Simulation summary

| Formula | Symmetry | Functional | Result |
|---|---|---|---|
| ordered Hg0.5Zn0.5S | I-42d | DFT-r2SCAN | computed smallest direct gap 0.98 eV |
| Bi2Se2S | Pnma | HSE06+D3 | computed smallest direct gap 1.42 eV; computed band gap with SOC 0.92 eV; crystal density 7.95 g/cc; energy relative to competing phases -2 meV per atom |
| antiperovskite trisodium oxybromide | - | DFT-HSE06 | computed smallest direct gap 3.44 eV |
| Mn2FeCr3O8 | R-3m | r²SCAN+U | computed smallest direct gap 2.14 eV |